At the Boltzmann transport with scattering in proportion to the density of states (r2SCAN's bands fitted to HSE06's, with spin-orbit coupling) level, AgCuHgSnTe4 (space group I-4) shows a thermopower of the undoped material at 300 K with DOS-proportional scattering of -168 μV/K, a thermopower at 300 K for electron doping of 10²⁰ cm⁻³ in the DOS scattering model of -15 μV/K and a Seebeck coefficient at 300 K and a hole concentration of 10²⁰ cm⁻³ (scattering rate proportional to the DOS) of 47 μV/K.

At the r2SCAN, with independent particles level, tetragonal AlRhRuZr (space group P4/nmm, #129) shows a film k at 365 nm of 2.34 and an index of refraction of the film at 365 nm of 4.16.

At the r2SCAN, with independent particles level, delta-AuSn (space group P63/mmc, #194) shows a film k at 193 nm of 1.75 and an index of refraction of the film at 193 nm of 0.95.

At the r2SCAN+rVV10 level, hexagonal BaCsP (space group P63/mmc, #194) shows a formation energy per atom of -0.9 eV per atom.

According to a learned potential, quasi-harmonic to first order, on a structure that the potential relaxed and DFT didn't, orthorhombic IrSiTa (space group Pnma, #62) has an αc (300 K, MLIP) of 6.4 ppm/°C.

At the r2SCAN+rVV10 level, cubic AuBa2Bi (space group Fm-3m, #225) shows a shear elastic modulus of 17 GPa and an elastic modulus of 45 GPa.

At the Boltzmann equation in r2SCAN+rVV10 level, rhombohedral Bi3In3Ni7PbThZr6 (space group R3, #146) (temperature: 300) shows an average lattice thermal conductivity at 300 K from the Boltzmann transport equation with r2SCAN of 5.62 W m-1 K-1, a lowest principal lattice thermal conductivity at 300 K from the phonon Boltzmann equation with r2SCAN force constants of 5.57 W m-1 K-1, an anisotropy factor κ_lat(max)/κ_lat(min) at T = 300 K from the BTE with the r2SCAN meta-GGA of 1.03 and a mean phonon Γ/ω at 300 K (r2SCAN BTE) of 0.65 %.

According to r²SCAN, ScIn2S4 (space group Imma) (spin-orbit: if heavy) has a logarithmic average phonon frequency ω_log in r2SCAN, including any spin-orbit correction of 11.5 meV, a clean-limit λL (r2SCAN, SOC-corrected where applicable) of 100 nm, a ξ_clean (r²SCAN, incl. spin-orbit coupling correction, if any) of 24 nm, a relative width of the superconducting gap distribution on the Fermi surface in r2SCAN, with any spin-orbit coupling correction of 61 % and a λ⟨ω²⟩ (r2SCAN, with any SOC correction) of 330 meV².

At the HSE level, tetragonal Ga2MgTe4 (space group I-4, #82) shows a calculated smallest direct gap of 2.44 eV.

According to PBEsol, for the best-conducting or the mean polarisation, Nd3Th4N7 (space group R3) (wavelength: 633, thickness: 10) has an Epl of the lowest plasmon mode (best-conducting or average polarization) of 1.94 eV.

At the Boltzmann equation in PET-MAD, on a structure that the potential relaxed and DFT didn't level, tetragonal AlBe2LiS4 (space group I-4, #82) (temperature: 300, grain: 20) shows a relative coherence contribution to the lattice thermal conductivity at 300 K (BTE, machine-learned potential) of 0.25 %, a relative contribution of four-phonon processes to the scattering of heat-carrying modes at 300 K, from the Boltzmann transport equation with a machine-learned potential of 5.6 %, a Λ50 at 300 K (phonon BTE, MLIP) of 146.6 nm, a κph(300 K) along a from Boltzmann transport with a machine-learned force field of 40.80 W m-1 K-1, a phononic thermal conductivity κph parallel to the crystallographic b axis at 300 K from the BTE with a machine learning potential (MLP) of 40.80 W m-1 K-1 and a c-axis phonon thermal conductivity κph at T = 300 K (Boltzmann transport equation, MLFF) of 35.80 W m-1 K-1.

At the r²SCAN level, rhombohedral Bi2K4Mg (space group R-3m, #166) shows a calculated energy gap of 0.6 eV.

According to Boltzmann equation in the hybrid HSE06, monoclinic AlO4W (space group C2/m, #12) (temperature: 300) has an average κL at 300 K (HSE06, BTE) of 31.80 W m-1 K-1, a lowest directional lattice thermal conductivity at 300 K from the Boltzmann transport equation with HSE06 of 18.04 W m-1 K-1, a κph anisotropy ratio (max/min, 300 K, HSE06-BTE) of 2.46, an average phonon linewidth-to-frequency ratio at 300 K from the Boltzmann transport equation with HSE06 of 0.90 % and a fractional contribution of the wave-like channel to κph at T = 300 K (BTE, HSE06 force constants) of 1.51 %.

According to rev-vdW-DF2, orthorhombic Po2TaTe3 (space group Cmcm, #63) has a volume of 32 Å3/atom.

According to r2SCAN+U, the (100) orthorhombic O4SnW surface (space group Pnna, #52) has a γ_surf of 0.4 J/m².

At the r²SCAN level, tetragonal Al3LaZn (space group I4mm, #107) shows a volumetric mass density of 4.66 g cm⁻³, an E_compound − E_competing phases of -16 meV per atom, a crystal binding energy relative to isolated atoms of 3.71 eV per atom and a total DOS at the Fermi energy of 0.27 per eV per atom.